First-principles data

At the PBEsol level, scandium orthoniobate (ScNbO₄) in P4̄m2 shows a mean atomic volume of 10 Å³ per atom.
According to AM05, 9R Li in R-3m (+2% uniaxial strain along [0001]) has a density of electronic states g(E) within roughly 0.2 eV on either side of the Fermi level of 0.492 states/eV per atom and a mean Fermi velocity ⟨vF⟩ of 7.780 10⁵ m/s.
According to PBEsol, Ga₅GePb₂ in P3m1 has a density of electronic states g(E) within roughly 0.2 eV on either side of the Fermi level of 0.421 states/eV per atom.
At the PBEsol level, Hf3N4 in Fd-3m shows a Poisson's ratio from the Hill-averaged bulk and shear moduli of 0.319, a longitudinal sound velocity vl (polycrystalline) of 5.786 km s⁻¹, a transverse acoustic velocity vT in polycrystalline form of 2.982 km s⁻¹ and a Debye temperature derived from elastic moduli of 423.3 K.
At the LDA+SOC level, SbGa2P2As in Imm2 shows a density of electronic states g(E) within roughly 0.2 eV on either side of the Fermi level of 0.173 states/eV per atom.
At the SevenNet-0 (machine-learned potential) level, sodium metaborate (NaBO₂) in P2₁/c shows a heat of formation of -2.3 eV per atom. In the lab, NaBO2 (R-3c) shows a formation enthalpy of -975.7 kJ/mol (298 K).
According to LDA, a 2D form of niobium tungsten tantalum sulfide (NbWTaS₆) (remark: doubtful) has a work function of 6.0 eV.
At the PBE level, GeSbScSe₄ in I4̄m2 shows a mean atomic volume of 25 Å³ per atom.
According to PET-OMat-S+D3(BJ) (machine-learned potential), ordered Mg₀.₅Zn₀.₅O in P3m1 (+1% [0001] uniaxial strain) has a mean atomic volume of 12 Å³ per atom.
At the MACE-MPA-0 (machine-learned potential) level, NiCoSn2 in P6/mmm (remark: without LO-TO splitting) shows a highest optical phonon frequency at Γ of 254 1/cm.
At the rev-vdW-DF2 level, ScAl2BN4 in P3m1 (on the lattice of GaAl2BN4) shows a mean nearest-neighbor separation of 1.803 angstrom and an average Sc-site bond length (3 nearest neighbors) of 1.925 angstrom.
At the PBE level, La2RuAlO6 in P4/mmm (at 7.5 GPa) (remark: doubtful) shows a net magnetization of 0.0 μB/atom.